Crystal; System; Functional; Remark; Harmonic wavenumber [cm-1]
low-cristobalite SiO2(101) (single-silanol coverage: 4.9 nm⁻²); "band of the bend of OH bonded to Hf (mixed with the torsion of OH bonded to Si; one mode per cell) at the reacting site after the step Hf-O-H* + HfCl4 → Hf-O-HfCl3* + HCl (earlier: HfCl4 binds at O-H and loses Cl as HCl, then H2O replaces the grafted group's Cl with OH, releasing HCl (three times)), computational cell 1.6 nm² in area"; rev-vdW-DF2; "such values missed their lab check in r2SCAN+rVV10; the product may have lower forms"; 469